According to r2SCAN+U, Mn1 O6 Pd1 Y2 (space group P2₁/c) has a G-modulus of 73.9 GPa, a Young modulus of 196 GPa, a Poisson's ratio of 0.33, a density of 6.26 g/cm³, an incompressibility K of 185 GPa and a universal anisotropy index A^U of 0.37.
At the r2SCAN+U level, MnInF3 (space group Pm-3m) shows a G-modulus of 26.3 GPa, a Young modulus of 70.6 GPa, a Poisson's ratio of 0.34, a density of 4.94 g/cm³, an incompressibility K of 73.5 GPa and a universal anisotropy index A^U of 0.26.
According to DFT-r2SCAN, Rh2AuAl3 (space group P4/mmm) has a G-modulus of 74.0 GPa, a Young modulus of 196 GPa, a Poisson's ratio of 0.32, a density of 9.46 g/cm³, an incompressibility K of 182 GPa and a universal anisotropy index A^U of 0.37.
According to DFT-r2SCAN, SrGaPO (space group P63mc) has a G-modulus of 42.1 GPa, a Young modulus of 106 GPa, a Poisson's ratio of 0.26, a density of 4.33 g/cm³, an incompressibility K of 71.9 GPa and a universal anisotropy index A^U of 0.08.
According to r2SCAN+rVV10, I12 Mn1 Tb7 (space group R3̄) has a G-modulus of 14.7 GPa, a Young modulus of 36.2 GPa, a Poisson's ratio of 0.23, a density of 6.10 g/cm³, an incompressibility K of 22.0 GPa and a universal anisotropy index A^U of 0.28.
At the DFT-r2SCAN level, La5Pt4AuAl15 (space group I4mm) shows a G-modulus of 49.4 GPa, a Young modulus of 127 GPa, a Poisson's ratio of 0.28, a density of 6.73 g/cm³, an incompressibility K of 96.0 GPa and a universal anisotropy index A^U of 0.09.
According to DFT-r2SCAN, Cs2 F6 Nb1 (space group P3̄m1) has a G-modulus of 11.9 GPa, a Young modulus of 31.1 GPa, a Poisson's ratio of 0.30, a density of 4.53 g/cm³, an incompressibility K of 25.6 GPa and a universal anisotropy index A^U of 0.34.
According to r2SCAN+U+rVV10, Cs4Mn3Cl10 (space group I4/mmm) has a G-modulus of 11.7 GPa, a Young modulus of 31.1 GPa, a Poisson's ratio of 0.33, a density of 3.62 g/cm³, an incompressibility K of 30.1 GPa and a universal anisotropy index A^U of 1.9.
According to r2SCAN+rVV10, C₄H₁₂BN (space group P1̄) has a G-modulus of 6.0 GPa, a Young modulus of 15.4 GPa, a Poisson's ratio of 0.28, a density of 1.09 g/cm³, an incompressibility K of 11.0 GPa and a universal anisotropy index A^U of 1.8.
At the DFT-r2SCAN level, Zr5Ga2Sb2 (space group Cmce) shows a G-modulus of 39.7 GPa, a Young modulus of 106 GPa, a Poisson's ratio of 0.34, a density of 7.15 g/cm³, an incompressibility K of 110 GPa and a universal anisotropy index A^U of 4.9.
According to r2SCAN+rVV10, As2 Ba1 Sn2 (space group R3̄m) has a G-modulus of 32.3 GPa, a Young modulus of 78.3 GPa, a Poisson's ratio of 0.21, a density of 5.96 g/cm³, an incompressibility K of 44.7 GPa and a universal anisotropy index A^U of 1.6.
According to DFT-r2SCAN, Fe1 Zn1 (space group P4/mmm) has a G-modulus of 55.6 GPa, a Young modulus of 147 GPa, a Poisson's ratio of 0.32, a density of 8.04 g/cm³, an incompressibility K of 138 GPa and a universal anisotropy index A^U of 6.1.
At the DFT-r2SCAN level, Ge4 Hf1 Ni4 Sc2 (space group Immm) shows a G-modulus of 88.0 GPa, a Young modulus of 221 GPa, a Poisson's ratio of 0.25, a density of 8.10 g/cm³, an incompressibility K of 150 GPa and a universal anisotropy index A^U of 0.07.
At the DFT-r2SCAN level, Ag3Fe(CN)6 (space group P-31m) shows a G-modulus of 10.2 GPa, a Young modulus of 26.9 GPa, a Poisson's ratio of 0.32, a density of 3.09 g/cm³, an incompressibility K of 8.5 GPa and a universal anisotropy index A^U of 20.
According to r2SCAN+rVV10, Ni1 Pd2 Te6 (space group P3̄1m) has a G-modulus of 27.3 GPa, a Young modulus of 71.1 GPa, a Poisson's ratio of 0.30, a density of 8.00 g/cm³, an incompressibility K of 56.3 GPa and a universal anisotropy index A^U of 1.2.
At the DFT-r2SCAN level, LiGe3P3 (space group Pmc21) shows a G-modulus of 23.6 GPa, a Young modulus of 58.7 GPa, a Poisson's ratio of 0.24, a density of 3.64 g/cm³, an incompressibility K of 35.1 GPa and a universal anisotropy index A^U of 2.4.
According to r2SCAN+U, hexagonal MnScO₃ has a G-modulus of 78.5 GPa, a Young modulus of 207 GPa, a Poisson's ratio of 0.32, a density of 4.47 g/cm³, an incompressibility K of 186 GPa and a universal anisotropy index A^U of 0.88. In experiments on MnScO3 (P63cm), the density is 4350 kg/m³.
According to DFT-r2SCAN, Fe2 Pd1 Pt3 (space group Fddd) has a G-modulus of 76.0 GPa, a Young modulus of 204 GPa, a Poisson's ratio of 0.34, a density of 15.4 g/cm³, an incompressibility K of 219 GPa and a universal anisotropy index A^U of 0.63.
At the DFT-r2SCAN level, La2 Mg17 (space group P6₃/mmc) shows a G-modulus of 30.5 GPa, a Young modulus of 73.1 GPa, a Poisson's ratio of 0.20, a density of 2.44 g/cm³, an incompressibility K of 40.1 GPa and a universal anisotropy index A^U of 0.04.
According to DFT-r2SCAN, Ba1 Pt1 Zn1 (space group P6̄m2) has a G-modulus of 22.3 GPa, a Young modulus of 59.4 GPa, a Poisson's ratio of 0.33, a density of 8.45 g/cm³, an incompressibility K of 56.5 GPa and a universal anisotropy index A^U of 0.31.
At the DFT-r2SCAN level, Au3 O4 (space group P2₁/c) shows a G-modulus of 31.3 GPa, a Young modulus of 84.0 GPa, a Poisson's ratio of 0.34, a density of 11.1 g/cm³, an incompressibility K of 77.8 GPa and a universal anisotropy index A^U of 1.5.
According to DFT-r2SCAN, LaWO4Cl (space group Pnma) has a G-modulus of 25.3 GPa, a Young modulus of 68.3 GPa, a Poisson's ratio of 0.35, a density of 6.26 g/cm³, an incompressibility K of 73.1 GPa and a universal anisotropy index A^U of 8.5.
At the r2SCAN+rVV10 level, La8 N1 S3 Se4 (space group R3̄m) shows a G-modulus of 43.9 GPa, a Young modulus of 112 GPa, a Poisson's ratio of 0.27, a density of 6.18 g/cm³, an incompressibility K of 82.4 GPa and a universal anisotropy index A^U of 1.7.
According to DFT-r2SCAN, Al1 La1 Mg14 (space group Amm2) has a G-modulus of 9.8 GPa, a Young modulus of 27.1 GPa, a Poisson's ratio of 0.38, a density of 2.23 g/cm³, an incompressibility K of 38.9 GPa and a universal anisotropy index A^U of 23.